{"compound": "PtTiSi", "space_group": "No. 216", "system": "under uniaxial strain of -0.5% in the [001] direction", "method": "RPBE", "cell volume per atom [Å3/atom]": 17.3}
{"compound": "ordered InGa0.5Al0.5O3", "space_group": "No. 8", "system": "under uniaxial strain of +0.8% in the [010] direction", "method": "DFT (PBE)", "a [Å]": 12.57, "b lattice parameter [Å]": 3.264, "c-axis lattice parameter [Å]": 6.030, "theoretical density [g/cc]": 5.729, "average nearest-neighbor distance ⟨dNN⟩ [Å]": 1.931, "shortest O nearest-neighbour distance [Å]": 1.803}
{"compound": "NbHf3Se8", "system": "freestanding sheet", "method": "PW91", "remark": "doubtful: it includes the strain energy of another functional's geometry", "enthalpy of formation [eV atom⁻¹]": -1.20}
{"compound": "elpasolite InNaCs2F6", "method": "DFT (PBEsol)", "bulk modulus B0 [GPa]": 38}
{"compound": "BiSn3Fe2Ti", "space_group": "No. 62", "method": "DFT (PBE)", "a [Å]": 20.21, "b lattice parameter [Å]": 3.984, "c-axis lattice parameter [Å]": 7.624}
{"compound": "ordered Hf0.25Zr0.5Ti0.25O2", "space_group": "No. 121", "system": "under uniaxial strain of +3% in the [100] direction", "method": "PBE0", "computed smallest valence-to-conduction band gap at the same k-point [eV]": 5.920}
{"compound": "Co2PdFe", "space_group": "No. 123", "method": "EAM (force field)", "second-order elastic constant C44 [GPa]": 87.25, "polycrystalline Poisson's ratio ν (Hill average)": 0.353, "polycrystalline longitudinal sound velocity [km s⁻¹]": 5.030, "speed of sound (shear waves, polycrystal) [km s⁻¹]": 2.399, "ΘD (elastic) [K]": 347.3}
{"compound": "In2Ag8AuSb", "space_group": "No. 38", "system": "(001) biaxial strain, ε = +0.8%", "method": "DFT (PBE)", "average DOS within approximately ±0.4 eV of the Fermi level [states/eV per atom]": 0.312, "strain energy [meV per atom]": 0.609, "mean in-plane stress (negative in compression) [GPa]": 0.636}
{"compound": "TiSi", "space_group": "Cmmm", "method": "DFT (PBEsol)", "cell volume per atom [Å3/atom]": 14.1}
{"compound": "LiH", "space_group": "Fm-3m", "system": "-2% uniaxial strain along [111]", "method": "DFT (PBE)", "strain energy [meV per atom]": 1.165, "axial stress under uniaxial loading (tensile positive) [GPa]": -2.052}
{"compound": "ordered Rb0.6Na0.4Br", "space_group": "No. 139", "system": "(001) biaxial strain, ε = +4.5%", "method": "RPBE", "cell volume per atom [Å3/atom]": 43.7}
{"compound": "GePbCSn", "space_group": "P3m1", "method": "MACE-MPA-0 (machine-learned potential)", "cell volume per atom [Å3/atom]": 23.3}